compound; space group; case; method; remark; result
monoclinic (P21/c) ZrO2 with In on 6.25% of the cation sites and compensating vacancies on 1.56% of the O sites; -; clamped to the polar phase's (001) plane at -2% biaxial strain, in its own lowest orientation, one quasi-random Zr30In2O63 cell; r²SCAN; not checked against measurements; "mean static permittivity (at fixed strain) 18.8; static permittivity normal to the film (at fixed strain, with its long axis along the film's normal and its twofold axis in the film's plane) 16.1; mean optical permittivity 4.82; lowest principal static permittivity (at fixed strain) 15.8; middle principal static permittivity (at fixed strain) 19.9; highest principal static permittivity (at fixed strain) 20.7"
densified amorphous SiO2; -; one H2 molecule, at one cell's bottleneck, in a ring of 6 Si and 6 O atoms, centred 1.82 Å from the nearest atom of the undisturbed glass, closest contact H to O 2.25 Å; transition-state theory on r²SCAN+rVV10; "not checked against measurements; the glass is a bond-switching model; uncertain by an order of magnitude or more; a real film may be far more permeable"; "log10 of the permeability in mol/(m s Pa) (that cell's, dilute gas, 25 °C) -27.0; log10 of the permeability in mol/(m s Pa) (that cell's, dilute gas, 200 °C) -22.0; log10 of the permeability in mol/(m s Pa) (that cell's, dilute gas, 400 °C) -19.4; log10 of the permeability in mol/(m s Pa) (that cell's, dilute gas, 900 °C) -16.7"
atomic S adsorbed on Si(111), with one H on each top Si atom; -; coverage 0.87 per nm², reacted: SH (with H from the surface, on Si); RPBE-D3//r²SCAN+rVV10; "not checked against measurements; other products may be lower"; reactive adsorption energy from the gas (negative if exothermic) -3.69 eV
atomic oxygen adsorbed on the Ru(0001) surface with 2.5 preadsorbed acetylacetonate ligands per nm²; -; 1.59 nm² cell, acac: acetylacetonate; r²SCAN+rVV10//rev-vdW-DF2; the same calculation in rev-vdW-DF2 missed its lab check on clean surfaces; formation energy (against H2O(g) and H2(g)) -0.54 eV
the gas-phase reaction Ir(Me-amd)(CO)2 → Ir(CO)2 + Me-amd; -; Me-amd: N,N'-dimethylacetamidinate; PBE0-D3(BJ); "not checked against measurements; spin-orbit coupling is treated only roughly"; "reaction enthalpy at 298 K 411.2 kJ/mol; reaction entropy at 298 K and 1 bar 172 J/(mol K)"
amorphous InGaZnO4 (cooled at 3 K/ps); -; "In atom (bonded to 5 O; to 6 O without the defect; 2.99 Å from the defect) at an O vacancy (charge +2; the missing O was bonded to 1 In, 1 Ga and 2 Zn; nearest metals Zn at 1.8 Å, Zn at 1.8 Å, Ga at 2.7 Å, In at 3.0 Å and Zn at 3.0 Å)"; r²SCAN; "not checked against measurements; a learned potential made the glass; includes a lasting rearrangement of the glass; without the cell's charged background, about 0.2 eV higher per unit of positive charge; with the core hole its sign may differ"; "initial-state In 1s binding-energy shift (relative to its element's mean in the defect-free film) 0.45 eV; initial-state In 1s binding-energy shift (relative to the same atom without the defect) 0.48 eV"
baddeleyite-type HfO2; -; nearest-neighbor H_{i}–La_{Hf} pair, total magnetic moment 1 μB for q = +1 and 0 μB for q = 0, metastable configuration at q = 0; DD-r²SCAN; -; "transition level above valence band (+1/0) 1.01 eV; transition level below conduction band (+1/0) 5.57 eV"
a-Si2N2O with NH2, OH and NH surface densities of 1.7, 3.4 and 3.4 nm⁻²; -; "reaction O-[C3H9Si]* + MoO2Cl2 → O-MoOCl2(O[C3H9Si])* at a full inhibitor layer of (dimethylamino)trimethylsilane (bound by SiMe3(NMe2) + H* → SiC3H9* + C2H7N; 2.5 per nm²), less one molecule per cell,, 1.18 nm² of surface per supercell"; optB88-vdW//r²SCAN+rVV10; "not checked against measurements; its edge-sharing tetrahedra may be unusually reactive; one patch of a glass that a learned potential made; the slab has a lower form"; reaction energy (from the separated reactants to the adsorbed products) -0.36 eV
the gas-phase ion-pair formation e⁻ + ZnEt(OSiH3) → ZnEt⁺ + SiH3O⁻ + e⁻; -; -; CCSD(T)//ωB97X-D3(BJ); not checked against measurements; thermochemical threshold energy at 0 K 8.53 eV
beta-Si3N4; P63/m; interstitial As, with the pure elements as reservoirs; rev-vdW-DF2 with HSE06 band edges; "a lower state may be missing; not checked against measurements"; "formation energy with Fermi level in mid gap 5.61 eV; most stable charge with Fermi level in mid gap 1 e"
amorphous Al2O3 with 7.2 OH/nm²; -; "reaction [C6H6N]* + Mo(PhEt)2 → [C6H6N]Mo(PhEt)* + PhEt (Mo(PhEt)2 = bis(ethylbenzene)molybdenum) at a full inhibitor layer of aniline (bound by aniline + OH* → C6H6N* + H2O; 4.5 per nm²), 1.11 nm² slab cell, gas phase at 10 Pa"; transition-state theory on optB88-vdW//r²SCAN+rVV10; "not checked against measurements; one patch of a glass that a learned potential made; the slab has a lower form; with estimated vibrations"; "Arrhenius activation energy of desorption of the gaseous product (250 °C) 0.69 eV; log10 of the rate constant of desorption of the gaseous product in s⁻¹ (250 °C) 10.1"
wurtzite GaN; P63mc; Sn on Ga's site, charge +1, no free-carrier scattering, 1e20 defects/cm³; r²SCAN + T-matrix and Boltzmann transport; "this method missed its lab check on dopants that give free carriers; the defect's scattering is probably a little low"; "lattice thermal conductivity at 300 K (perpendicular to c) 161 W/(m K); lattice thermal conductivity at 300 K (along c) 159 W/(m K)"
symmetric W(110)/a-Al2O3/W(110) capacitor structure; -; -; HSE06; one small model of the interface; number of Bader electrons gained by the electrode per interface area -1.23 per nm²
reaction Al(EtCp)I* → AlI* + (EtCp)* on Al/Ir-terminated IrAl(110); -; -; RPBE//rev-vdW-DF2; -; activation barrier from the adsorbed reactant 0.11 eV
orthorhombic Al3Ni; No. 62; Va_{Ni} center; r²SCAN; this method missed its lab check on diffusion in compounds; effective formation energy (stoichiometric crystal at 300 °C) 1.12 eV
InGaZnO4 (R3m) with Ti on 11.1% of the Zn sites (1.4×10²¹ cm⁻³); -; crystal with Ga and Zn in separate layers, periodic array of neutral dopants, at the undoped r2SCAN lattice, no spin-orbit coupling; TASK on r²SCAN geometries; not checked against measurements; "magnetic moment per dopant 0.97 μB; magnetic moment on Ti 0.93 μB; magnetic moment on Ti's neighbors -0.12 μB"
rupture by the aqueous OH⁻ anion of the silicon-silicon bond in the Si(OSiH3)(SiH3)2-SiH3 cluster used to model silicon covered by its native oxide; -; 3 extra explicit H2O, [etchant] = 1 M, associative pathway; LC-ωPBE-D3(BJ)/SMD//B3LYP-D4; "this method missed its lab check; the change with temperature is unreliable; rough, as its top isn't a saddle"; log10 of the Eyring rate per bond in s⁻¹ (80 °C, 1 mol/L of etchant) 3.5
freestanding (-111)-oriented monoclinic ZrO2 (P21/c) thin film with a thickness of 6 cation layers; -; clean surfaces, 1 Sr substituting for Zr and 1 O vacancy per 44 Å² cell, dopants in the surface cation layer; r²SCAN+rVV10; not checked against measurements; "solution energy (taking up rock-salt SrO and giving off monoclinic ZrO2) -0.874 eV per Sr; change on doping in the vacuum-level step (face near the dopants minus far face) -1.25 eV"
aqueous [Ba(HO2)(OH)(H2O)6]; -; "distorted dodecahedral, singlet, ligand bound by 1 O, protonated at O; ligand, in any protonation state: peroxide"; ωB97M-V/SMD//B3LYP-D4 with no outer waters; -; "Wiberg bond order from Ba to the ligand's O 0.04; Wiberg bond order from Ba to hydroxide 0.06; highest Wiberg bond order from Ba to water 0.04"
SiH3SiH2 on Mo(110) with 2.9 preadsorbed (CH3)3CN per nm²; -; slab area 1.75 × 10⁻¹⁴ cm² per cell; rev-vdW-DF2; "this method missed its lab check on clean surfaces; an adsorbed state may be short-lived"; formation energy (against SiH4(g) and H2(g)) -2.15 eV
aqueous cleavage of the Si-O bond of C6H18O3Si3 (SMILES C[Si]1(C)O[Si](C)(C)[O:2][Si:1](C)(C)O1, between its mapped atoms) by OH⁻; -; 3 extra explicit H2O, [etchant] = 1 M, associative pathway; ωB97M-V/SMD//B3LYP-D4; this method missed its lab check; "electronic energy of the reactant complex relative to the separated reactants -37.4 kJ/mol; electronic energy of the first transition state relative to the separated reactants (Si-O forms) -3.7 kJ/mol; electronic energy of the intermediate relative to the separated reactants (adduct) -21.6 kJ/mol; electronic energy of the second transition state relative to the separated reactants (Si-O breaks) -9.9 kJ/mol; electronic energy of the product complex relative to the separated reactants -68.7 kJ/mol"
gaseous SiH3(NCO); -; name: (isocyanato)silane; ωB97M-V without VV10//ωB97X-D3(BJ); -; dipole moment 2.14 D
substitutional W at a site 5.4 Å below the Cu(100) surface; -; -; r²SCAN+rVV10 on rescaled rev-vdW-DF2 geometries; the same calculation in rev-vdW-DF2 missed its lab check on pure metals; substitution energy (W taken from solid W, Cu returned to solid Cu) 2.21 eV
H-decorated O vacancy near the interface of amorphous Al2O3 on amorphous InGa3Zn2O8; -; in the amorphous Al2O3, 5.2 Å away from interface 1; HISS; "one site in one model; a lower structure may be missing; the passivant doesn't stay bonded at the defect; not checked against measurements"; "binding energy (positive if bound) relative to a free H atom (charge +2 before and after) 1.43 eV; binding energy (positive if bound) relative to a free H atom (Fermi level at the VBM of amorphous InGa3Zn2O8) 5.94 eV; binding energy (positive if bound) relative to a free H atom (Fermi level at mid-gap of amorphous InGa3Zn2O8) 4.03 eV"
reaction 5 TaCl5(g) + 25/4 N2H4(g) → Ta5N6(s) + 13/4 N2(g) + 25 HCl(g); -; -; r²SCAN+rVV10//rev-vdW-DF2; this method missed its lab check, putting depositions too far uphill; "electronic reaction energy 5.33 eV; reaction free energy with each gas at 1 bar (200 °C) -7.76 eV; reaction free energy with each gas at 1 bar (300 °C) -9.88 eV; reaction free energy with each gas at 1 bar (400 °C) -12.02 eV"
aqueous cleavage of the Hf-N bond of Hf(NH2)3-NHHf(NH2)3 (a cluster model of a nitrogen-rich nitride of Hf) by H3PO4; -; 1 M etchant, 3 more waters treated explicitly, bond from the metal to the incoming group forms first; LC-ωPBE-D3(BJ)/SMD//B3LYP-D4; "this method missed its lab check; the change with temperature is unreliable; another path, with a much lower barrier, may be taken instead; the metal has fewer neighbors than in many solids, so may react far more easily than its film; the metal may hold too few waters; ωB97M-V's barriers on metals are below measured ones; forms with a further bridge, which can be much lower, were left out"; "log10 of the Eyring rate per bond in s⁻¹ (80 °C, 1 mol/L of etchant) 0.7; log10 of the Eyring rate per bond in s⁻¹ (160 °C, 1 mol/L of etchant) 3.0"
gas-phase DEA reaction SiHF + e⁻ → SiF + H⁻; -; -; PBE0-D3(BJ)//ωB97X-D3(BJ); not checked against measurements; thermochemical threshold energy at 0 K 2.40 eV
adsorbed SiH3(NiPr2) on an unsupported WSe2 monolayer; -; coverage 0.66 × 10¹⁴ cm⁻², molecular state; r²SCAN+rVV10; -; "deformation energy of the surface 0.00 eV; deformation energy of the adsorbate 0.00 eV; interaction energy of the deformed adsorbate and surface -0.53 eV; nonlocal dispersion term of the adsorption energy -0.42 eV"
the reaction Co(EtCp)* + H* → Co* + EtCpH* on Al/Co-terminated CoAl(110); -; EtCpH: 1-ethylcyclopentadiene; optB88-vdW//rev-vdW-DF2; "the same calculation in rev-vdW-DF2 missed its lab check; the saddle is only one stage's, and another may be higher; DFT didn't follow the whole path"; activation barrier from the separately adsorbed reactants 2.06 eV
reaction Ti(N(CH3)2)4(g) + 1/2 [AlCl3]2(g) + 3/2 H2(g) → TiAl(s) + 2 HN(CH3)2(g) + 2 CH3NCH2(g) + 3 HCl(g); -; -; RPBE//rev-vdW-DF2; this method missed its lab check, putting depositions too far uphill; "electronic reaction energy 5.84 eV; reaction free energy with each gas at 1 bar (200 °C) 2.84 eV; reaction free energy with each gas at 1 bar (300 °C) 2.25 eV; reaction free energy with each gas at 1 bar (400 °C) 1.67 eV"
bare W(110); -; "reaction MoCl5 → MoCl4* + Cl* at a full inhibitor layer of CF3COOH (bound by CF3COOH → C2OF3* + O* + ½ H2; 3.4 per nm²), less one molecule per cell,, 1.48 nm² cell"; r²SCAN+rVV10; not checked against measurements; reaction energy (from the separated reactants to the adsorbed products) -3.19 eV
initially bare Ge(100), with buckled dimers (p(2×2)), after adsorbing 15.6 F per nm²; -; reaction F(g) → F(surface), 1.28 nm² cell; r²SCAN+rVV10; "this method missed its lab check on metals; a rebuilt layer, which a real surface needn't reach"; mean reaction energy (from zero up to this coverage) -4.40 eV